Relaxed structures from a DFT study of Br on As's site in InAl3As4 (P-43m)

They can include metastable forms and reference structures, such as a clean host or a free molecule. Learned potentials proposed many of the starting structures, and made any amorphous part.

A periodic cell (Al18As23BrIn6, charge -2), relaxed in DD-RSH-CAM:
48
Lattice="-5.7807 -5.7807 5.7807 -5.7807 5.7807 5.7807 -5.7807 0 -11.5614" pbc="T T T"
Al -8.583 -0.068 -8.666
As -7.182 1.486 -7.309
As -10.067 4.203 -7.273
Al -7.935 -2.061 -6.572
Al -8.623 2.807 -5.819
In -11.517 0.039 -5.74
In -5.684 -0.019 -5.743
In -10.899 5.507 -5.127
Br -10.267 -3.298 -4.424
As -7.298 -1.435 -4.235
As -10.104 1.607 -4.208
Al -5.863 -2.892 -2.883
Al -8.684 0.074 -2.893
Al -11.765 -2.55 -2.758
Al -5.711 2.806 -2.847
Al -2.766 0.022 -2.749
Al -11.808 2.951 -2.683
As -7.48 -4.385 -1.692
As -4.297 -1.529 -1.522
As -10.042 -1.41 -1.45
As -13.224 1.366 -1.429
As -7.241 1.467 -1.434
As -10.038 4.138 -1.414
Al -8.685 -2.935 -0.049
In -11.603 0.005 0.069
In -5.723 -0.036 0.08
Al -8.629 2.836 0.081
As -12.982 -1.663 1.508
As -7.316 -1.567 1.492
As -4.211 1.515 1.526
As -7.27 4.282 1.539
As -9.937 -4.307 1.571
As -10.084 1.501 1.567
Al -14.678 -0.307 2.653
Al -8.689 -0.049 2.887
Al -5.78 2.854 2.89
Al -5.889 -2.966 2.958
As -4.387 -1.436 4.162
As -10.04 -1.542 4.302
As -7.3 1.463 4.257
As -7.047 -4.474 4.544
Al -8.599 -2.962 5.749
In -11.655 0.007 5.688
Al -8.7 2.855 5.735
As -7.422 -1.373 7.24
As -10.169 1.521 7.247
As -7.301 4.23 7.206
Al -8.827 -0.002 8.659

A periodic cell (Al18As23BrIn6, charge +1, net moment 1 μB), relaxed in DD-RSH-CAM with forces of up to 0.15 eV/Å left:
48
Lattice="-5.7807 -5.7807 5.7807 -5.7807 5.7807 5.7807 -5.7807 0 -11.5614" pbc="T T T"
As -7.307 -1.528 -10
As -7.29 1.483 -7.261
Al -8.512 -2.705 -5.951
In -5.764 -0.005 -5.763
Al -8.662 2.882 -5.762
Br -10.035 -4.227 -4.263
As -10.054 1.5 -4.276
As -7.277 -1.504 -4.245
Al -8.666 0.025 -2.893
Al -2.894 0.011 -2.899
Al -11.54 2.885 -2.886
Al -5.763 2.879 -2.87
Al -11.73 -2.711 -2.741
As -7.29 -4.26 -1.519
As -15.777 -1.525 -1.523
As -10.017 -1.511 -1.512
As -4.266 -1.5 -1.509
As -13.041 1.486 -1.516
As -7.282 1.509 -1.501
As -10.06 4.254 -1.481
Al -8.667 -2.907 0.02
In -11.532 -0.007 -0.002
In -5.775 0.001 -0.01
Al -8.646 2.882 0.019
As -10.057 -4.271 1.507
As -13.029 -1.528 1.487
As -7.286 -1.494 1.494
As -10.041 1.497 1.504
As -4.281 1.507 1.493
As -7.279 4.291 1.513
Al -5.785 -2.886 2.857
Al -8.655 0.009 2.896
Al -2.904 0.025 2.883
Al -11.528 2.873 2.885
Al -5.778 2.892 2.876
Al -14.312 -0.159 3.014
As -4.304 -1.475 4.241
As -7.304 -4.229 4.261
As -10.047 -1.492 4.269
As -7.279 1.527 4.275
In -5.991 5.559 5.567
Al -8.702 -2.885 5.783
In -11.562 -0.005 5.77
In -5.785 0.018 5.773
Al -8.682 2.889 5.777
As -7.318 -1.47 7.258
As -10.075 1.51 7.274
Al -8.684 0.029 8.652

A periodic cell (Al18As23BrIn6, charge -4), relaxed in DD-RSH-CAM:
48
Lattice="-5.7807 -5.7807 5.7807 -5.7807 5.7807 5.7807 -5.7807 0 -11.5614" pbc="T T T"
As -7.074 -1.256 -10.221
As -7.388 1.471 -7.271
Al -8.946 -3.082 -6.026
In -5.861 -0.089 -5.79
Al -8.769 2.914 -5.85
In -11.241 -4.539 -5.436
As -7.448 -1.669 -4.395
As -10.07 1.502 -4.267
Br -9.268 -4.892 -3.473
Al -11.841 -3.067 -3.161
Al -11.674 2.898 -2.978
Al -5.805 -2.858 -2.914
Al -8.731 -0.147 -2.945
Al -2.85 0.017 -2.901
Al -5.811 2.845 -2.919
As -10.201 -1.67 -1.675
As -13.036 1.449 -1.551
As -7.334 1.413 -1.585
As -4.242 -1.476 -1.534
As -10.203 4.089 -1.458
As -7.068 -4.17 -1.299
As -16.016 -1.284 -1.277
Al -8.713 -2.874 -0.075
Al -8.584 2.945 -0.08
In -11.515 -0.065 -0.038
In -5.786 0.013 -0.026
As -12.994 -1.673 1.376
As -10.05 -4.337 1.461
As -7.387 -1.42 1.454
As -10.035 1.533 1.471
As -4.298 1.596 1.47
As -7.237 4.275 1.545
Al -2.853 0.028 2.748
Al -5.872 -2.781 2.839
Al -8.709 0.068 2.904
Al -5.715 2.992 3.011
Al -13.764 -0.711 3.602
As -4.321 -1.365 4.127
As -7.316 -4.193 4.232
As -10.127 -1.463 4.222
As -7.305 1.572 4.291
Al -8.721 -2.813 5.697
In -5.804 0.031 5.777
Al -8.571 3.037 5.841
In -11.425 0.037 5.928
As -7.466 -1.37 7.249
As -9.983 1.665 7.38
Al -8.791 0.023 8.773

A periodic cell (Al18As23BrIn6, charge -3, net moment 1 μB), relaxed in DD-RSH-CAM:
48
Lattice="-5.7807 -5.7807 5.7807 -5.7807 5.7807 5.7807 -5.7807 0 -11.5614" pbc="T T T"
As -7.06 -1.247 -10.203
As -7.372 1.5 -7.271
Al -8.991 -3.093 -6.028
In -5.872 -0.087 -5.801
Al -8.767 2.929 -5.834
In -11.305 -4.597 -5.501
As -7.451 -1.672 -4.393
As -10.061 1.508 -4.272
Br -9.321 -4.787 -3.495
Al -11.845 -3.075 -3.21
Al -11.607 2.931 -2.969
Al -5.829 -2.881 -2.91
Al -8.722 -0.12 -2.944
Al -2.865 -0.019 -2.917
Al -5.771 2.809 -2.935
Al -14.536 0.046 -2.779
As -10.195 -1.67 -1.692
As -7.323 1.436 -1.561
As -4.263 -1.497 -1.528
As -13.014 1.506 -1.54
As -10.096 4.115 -1.414
As -7.071 -4.239 -1.281
As -15.998 -1.268 -1.284
Al -8.734 -2.895 -0.082
In -11.532 -0.074 -0.069
In -5.768 0.028 -0.015
Al -8.643 2.827 0.028
As -10.055 -4.361 1.449
As -12.985 -1.65 1.428
As -7.386 -1.434 1.425
As -10.081 1.469 1.512
As -4.282 1.596 1.486
As -7.236 4.254 1.518
Al -5.878 -2.777 2.832
Al -2.846 0.034 2.77
Al -8.693 0.033 2.914
Al -5.71 2.991 3.007
Al -13.829 -0.564 3.499
As -4.332 -1.362 4.128
As -7.354 -4.194 4.188
As -10.129 -1.477 4.231
As -7.304 1.571 4.282
Al -8.719 -2.821 5.702
In -5.806 0.037 5.776
Al -8.557 3.04 5.839
In -11.375 0.031 5.965
As -7.467 -1.361 7.243
As -9.964 1.679 7.395

A periodic cell (Al18As23BrIn6, charge -2), relaxed in DD-RSH-CAM:
48
Lattice="-5.7807 -5.7807 5.7807 -5.7807 5.7807 5.7807 -5.7807 0 -11.5614" pbc="T T T"
As -7.191 1.438 -7.334
Al -8.079 -2.222 -6.409
Al -8.611 2.825 -5.853
In -5.64 -0.004 -5.768
In -11.552 0.012 -5.743
Br -10.202 -3.154 -4.437
As -10.044 1.547 -4.264
As -7.218 -1.425 -4.233
Al -8.678 0.032 -2.878
Al -5.724 2.82 -2.873
Al -5.827 -2.922 -2.835
Al -2.755 0.022 -2.757
Al -11.675 2.829 -2.808
Al -11.746 -2.577 -2.748
As -7.459 -4.376 -1.66
As -4.267 -1.525 -1.509
As -13.139 1.374 -1.455
As -7.258 1.479 -1.461
As -10.054 4.12 -1.457
As -10.048 -1.423 -1.411
Al -8.647 -2.931 -0.028
In -5.75 -0.047 0.038
In -11.603 -0.015 0.139
Al -8.659 2.834 0.064
In -16.775 -0.151 0.586
As -13.049 -1.652 1.543
As -7.3 -1.545 1.517
As -4.252 1.525 1.47
As -7.282 4.269 1.525
As -9.933 -4.303 1.561
As -10.065 1.494 1.59
Al -14.752 -0.188 2.625
Al -2.857 -0.017 2.807
Al -8.685 -0.049 2.919
Al -5.787 2.854 2.883
Al -5.87 -2.968 2.961
As -4.361 -1.399 4.14
As -10.061 -1.533 4.31
As -7.306 1.48 4.279
As -4.315 4.192 4.284
As -7.053 -4.465 4.536
Al -8.607 -2.956 5.728
In -11.658 0.027 5.706
Al -8.7 2.857 5.791
As -7.435 -1.392 7.271
As -10.154 1.507 7.281
As -7.3 4.197 7.266
Al -8.837 -0.003 8.693
